Simulation summary

We ran TPSS on As3 B2 In2 Sb1 (Fmm2, No. 42) and found that its N(E) within ~0.2 eV of E_F is 0.071 states/eV per atom.
We ran AM05 on Cd1 O6 Sc2 Sn1 (R3, No. 146) and found that its calculated direct gap E_g,dir is 2.694 eV.
We ran hybrid DFT (HSE06) on Ba1 Ge1 Li2 S1 Se2 Te1 (Cm, No. 8) (cell parameters taken from Li2BaSiSTeSe2) and found that its nearest-neighbor distance averaged over all atoms is 2.466 angstrom and its avg. NN distance at the Ge site (4 neighbors) is 2.369 angstrom.
We ran PBEsol+DMFT on Al1 Nb3 (P4/mmm, No. 123) ([110]–[001] shear strain: +3%) and found that its largest long-lived d-shell local moment in the paramagnetic state is 0.077 μ_B, its largest equal-time local magnetic moment of any d shell is 1.753 μ_B and its mass enhancement m*/m is 1.102.